Simulation summary

DFT-r2SCAN run on Li4NI in Pbcm finished: electron density-of-states effective mass = 0.35 m₀, conduction-band effective DOS at 300 K = 5.3e+18 cm^-3, energy separation to the next conduction band = 0.63 eV, effective mass of holes = 3.8 m₀, m*_DOS,h = 5.9 m₀, effective DOS N_v (T = 300 K) = 3.6e+20 cm^-3
DFT-r2SCAN run on Sr2H3B5O11 in C2 finished: nearest-neighbour H–O distance = 0.97 Å, nearest-neighbour B–O distance = 1.37 Å, nearest-neighbour Sr–O distance = 2.57 Å